Crystal	Symmetry	System	Method	Remark	Result
ligand-exchange reaction TaF5 + Al(N(CH3)2)3 → Ta(N(CH3)2)F4 + Al(N(CH3)2)2F in the gas phase	-	-	r2SCAN-D4//ωB97X-D3(BJ)	not checked against measurements	reaction enthalpy at 298 K -50.9 kJ/mol
β-Si3N4	-	nearest-neighbor V_N–V_Si pair, 3-fold Si-coordinated N site, mean distance 1.74 Å, total magnetic moment 1 μB for q = 0 and 0 μB for q = -1, metastable configuration for q = 0	DD-r2SCAN	-	transition level above valence band (0/-1) 1.82 eV; transition level below conduction band (0/-1) 5.13 eV
clean Ru(0001) surface	-	band of the symmetric N-H stretch of NH2 bonded to N and Ru (one mode per cell) at the reacting site after the step N2H4 → NHNH2* + H* (N2H4 dissociates at a bond to H), slab model with a cell area of 1.0 nm²	DFT-PBEsol	not checked against measurements; the product may have lower forms	infrared intensity (per cell, field normal to the surface) 1.0 km/mol
freestanding (110)-oriented tetragonal HfO2 (P42/nmc) thin film with a thickness of 6 cation layers	-	Miller indices referred to a 3.6 × 3.6 × 5.2 Å cell, clean surface, symmetry-constrained	r2SCAN on r2SCAN+rVV10 geometries	not checked against measurements	energy of the crystal that it was cut from relative to the bulk monoclinic (P21/c) phase 147.5 meV per cation
zinc-blende InAs	-	P_As, neutral point defects, number density 1·10²⁰ cm⁻³	PBEsol (partly with r2SCAN force constants) + T-matrix and Boltzmann transport	the same calculation in r2SCAN missed its lab check; the host's gap nearly or wholly closes in this functional	lattice thermal conductivity at 300 K (with only the defect's mass change) 19.4 W/(m K); lattice thermal conductivity at 300 K (with only the defect's force-constant change) 20.2 W/(m K)
dissociation of adsorbed C2H5 into CH3CH* and H* on Al-terminated Al3Ta(110)	-	-	RPBE//rev-vdW-DF2	not checked against measurements	reaction energy (each species adsorbed separately) 0.75 eV
the reaction Mo((CH3)3CN)* → Mo(CH3C(CH2)(CH3)N)* + H* on Mo(110)	-	-	rev-vdW-DF2	the barrier may be too low, as DFT didn't follow the whole path	C-H distance in the transition state (breaking bond) 1.55 Å; magnitude of the transition state's imaginary frequency (rigid slab) 826 cm-1; net Bader charge on the adsorbate in the transition state -0.98 e; zero-point correction to the forward barrier -0.14 eV
an isolated pair of neutral Mo and Ir atoms	-	lowest electronic state found, relative to the separate atoms	scalar-relativistic CCSD(T)	not checked against measurements	interaction energy (0.9 Å apart) 391.8 eV; interaction energy (1 Å apart) 234.2 eV
Si3N4 capped with SiO2	-	O atom (bonded to 2 Si at 1.61 Å with an angle of 143°; 5.2 Å into the amorphous SiO2 from the interface) in a stack	HSE06 ΔSCF	atoms' shifts narrowly missed their lab check; one small model of the interface	core-level O 1s binding-energy shift (relative to the mean line inside the amorphous SiO2) -0.10 eV
clean Cu(111) surface	-	methoxytrimethylsilane adsorbed, 0.88 nm² periodic slab model	r2SCAN+rVV10	-	change in the cell's dipole moment on adsorption (positive if its positive end points outward) 0.55 e Å; change in work function on adsorption -1.12 eV; zero-point correction to the adsorption energy -0.01 eV; harmonic entropy of adsorption (250 °C, 1 bar) -173 J/(mol K)
bare C54 TiSi2(001) surface	-	reaction HfCp2Me2 → Hf(C5H5)2Me* + Me* (with further changes of bonds; HfCp2Me2 = bis(cyclopentadienyl)dimethylhafnium), 1.57 nm² periodic slab model	RPBE//r2SCAN+rVV10	r2SCAN+rVV10 missed its lab check on barriers; a lower path may exist; the slab has a lower form	transition-state energy (relative to the separated reactants) 1.09 eV
gas-phase reaction Ru(C2H5)Cp(CO) + Si(NH2)4 → RuH(NHSi(NH2)3)(C2H5)Cp(CO)	-	second reactant: a molecular model of an amino group; surface modeled: silicon nitride	ωB97M-V//ωB97X-D3(BJ)	-	Eckart tunneling factor at the highest transition state (100 °C) 1.5; Eckart tunneling factor at the highest transition state (200 °C) 1.3; Eckart tunneling factor at the highest transition state (300 °C) 1.2; Eckart tunneling factor at the highest transition state (400 °C) 1.1
gaseous MnCp(NH2)⁺	-	cation of: amido(cyclopentadienyl)manganese	ωB97M-V//ωB97X-D3(BJ)	-	ground-state spin multiplicity 5
amorphous In-Ga-Zn oxide (In:Ga:Zn = 1:2:1)	-	Ga atom (bonded to 4 O; 2.53 Å from the defect) at interstitial H (charge -1; as a hydroxyl; nearest metals Ga at 2.5 Å, Ga at 2.6 Å, Ga at 2.6 Å, In at 2.7 Å and Ga at 3.4 Å)	DFT-r2SCAN	such values missed their lab check; a learned potential made the glass; metals trap two of the electrons, and in HSE06 such forms are almost never as stable as charge +1; includes a lasting rearrangement of the glass	quadrupole coupling C_Q of ⁷¹Ga -16.1 MHz; field-gradient asymmetry η 0.44
Ti	No. 194	W_Ti	DFT-r2SCAN	-	magnetic moment of W 0.0 μB; relaxation volume -2.4 Å³; shortest W-Ti distance 2.84 Å
Cl-for-Al substitution at the CSL interface of NiAl(110) and WC-type TaN(0001) (Ta-terminated)	-	areal solute density 1/1.51 nm⁻², commensurate 13:20 surface cells, θ = 16.1°, ε(TaN) = 1.5%, -0.6%	DFT-r2SCAN	not checked against measurements; an idealized interface, with no sites tried inside the TaN; the host has moments that may be an artifact; the conductor would break within itself first	free-surface segregation energy from a substitutional site in bulk NiAl (negative if bound) (solute on the NiAl fracture surface) -4.08 eV
OH-terminated α-cristobalite SiO2(101) with 4.9 single Si-OH groups per nm²	-	band of the Mo-Cl stretch of Cl bonded to Mo (mixed with the skeletal bend at Mo bonded to three Cl and two O; one mode per cell) at the reacting site after the step O-MoCl4* + H2O → O-MoCl3(OH)* + HCl (earlier: MoCl5 binds at O-H and loses Cl as HCl), slab model with a cell area of 1.6 nm²	DFT-PBEsol	such values missed their lab check in r2SCAN+rVV10; the product may have lower forms; less sure, as it couples to atoms that were held	harmonic wavenumber 422 cm-1
transformation of H3PO4 plus GaCl2(NH2)(H2O) into NH3 plus P(O)(OH)2(OGaCl2(H2O)) under aqueous conditions	-	1 M undissociated species in pure water, implicit solvent only	PBE0-D3(BJ)/SMD//B3LYP-D4	checked against only a few measurements	Gibbs energy of reaction at 25 °C 21.1 kJ/mol
the bcc W(110) / 3.5 N atoms per nm² / bcc W(110) junction	-	listed from the bottom up, close-packed rows parallel	DFT-r2SCAN	this method missed its lab check; an idealized interface	work of separation (at the weakest cut) 5.67 J/m²
Mo(NH3)F3 adsorbed on the Mo/N-terminated (001) surface of β-Mo2N	-	-	optB88-vdW//rev-vdW-DF2	the same calculation in rev-vdW-DF2 missed its lab check	formation energy (against Mo(s), HF(g), NH3(g) and H2(g)) -4.81 eV
B-Ta2O5	No. 15	W_i	DFT-r2SCAN	this charge state isn't settled	distance from the W atom to its nearest neighbour, O (charge +4) 1.84 Å
AlSc	No. 221	-	r2SCAN + defect scattering theory	not checked against measurements	residual resistivity per at.% of excess Al (dilute limit, with Sc vacancy as the compensating defect) 27.0 μΩ cm
trigonal Te	P3121	Br on Te's site	r2SCAN+rVV10 with HSE06 band edges	a charge may not be stable; this method missed its lab check	lowest stable charge -1 e
cubic BAs	-	P_As, neutral point defects, number density 1·10²⁰ cm⁻³	r2SCAN + T-matrix and Boltzmann transport	this method missed its lab check	reduction of the lattice thermal conductivity at 300 K 82 %; added thermal resistivity at 300 K 3.1 m K/kW
the gas-phase dissociative electron attachment e⁻ + AuBr → Au⁻ + Br	-	-	r2SCAN-D4//ωB97X-D3(BJ)	not checked against measurements; includes a large, rough spin-orbit shift	thermochemical threshold energy at 0 K 0.48 eV
Pt_Al in the outermost atomic layer of Al(111)	-	-	r2SCAN+rVV10 on rescaled rev-vdW-DF2 geometries	the same calculation in rev-vdW-DF2 missed its lab check on pure metals	substitution energy (Pt taken from solid Pt, Al returned to solid Al) -1.94 eV
Pca21-phase HfO2 containing Ce on 12.5% of the cation sites, the dopants grouped on adjacent sites	-	zero stress, Hf28Ce4O64 supercell, homogeneous switching via Pbcm with O atoms crossing the cation planes	r2SCAN+rVV10	-	mean travel of the anions relative to the cations 0.743 Å; effective charge of an anion over its travel -2.05 e
the second transition state in the aqueous cleavage of the Si-Si bond of Si(SiH3)(OH)F-SiH3 (a cluster model of silicon) by F⁻	-	3 further explicit waters, etchant at 1 mol/L, associative path; at this point: Si-Si breaks	ωB97M-V/SMD//B3LYP-D4	-	Si-Si Wiberg bond order (bond to the leaving group) 0.21; intrinsic atomic orbital charge on the central Si 1.55 e; intrinsic atomic orbital charge on the leaving Si -0.25 e
polar orthorhombic ZrO2 (space group 29) with a cation-site Ge fraction of 6.25%	-	(111) film, 0% biaxial strain, one Zr30Ge2O64 SQS, lowest-barrier unconstrained switching path found, 32 f.u.	DFT-r2SCAN	not checked against measurements; the path passes a structure below both polar states	switching barrier 5.9 meV per formula unit
antipolar orthorhombic (Pbca) ZrO2 with Ti on 6.25% of the cation sites	-	clamped to the polar phase's (001) plane at +3% biaxial strain, in its own lowest orientation, one quasi-random Zr30Ti2O64 cell	r2SCAN+rVV10	not checked against measurements	shortest edge of the pseudocubic cell 4.886 Å; middle edge of the pseudocubic cell 5.192 Å; longest edge of the pseudocubic cell 5.422 Å
gaseous hexafluoroethane (C2F6)	-	F atom (bonded to C; one of 6 alike), isolated molecular species	PBEsol ΔSCF on r2SCAN+rVV10 geometries	-	core-level F 1s binding energy (from the vacuum level, calibrated to one measured line) 695.07 eV; core-level F 1s binding-energy shift (relative to F bonded to H in gaseous HF) 0.76 eV
amorphous Ga-Zn-O with Ga:Zn = 1:2	-	O atom (neighbours Zn at 1.90 Å (which has 4 O), Zn at 1.92 Å (4 O), Zn at 1.95 Å (3 O), Zn at 2.07 Å (4 O); 3.65 Å from the defect) at an O vacancy holding one H (charge 0; as H on metal; the missing O was bonded to 1 Ga and 3 Zn; nearest metals Ga at 1.8 Å, Zn at 2.1 Å, Zn at 2.2 Å, Zn at 3.0 Å and Ga at 3.3 Å)	HSE06 on r2SCAN geometries	a learned potential made the glass; this form is never the stable one in HSE06	net s spin on the atom (in its PAW sphere) 0.005 electrons; net p spin on the atom (in its PAW sphere) 0.039 electrons